Q: What does r2SCAN+rVV10 give for C5Me5H adsorbed on α-cristobalite SiO2(101) with 4.9 single silanols per nm² (not dissociated, surface concentration 0.61E14 cm-2)?
A: The shortest adsorbate-surface C(ads)···H(surf) contact (non-bonded) is 2.01 Å.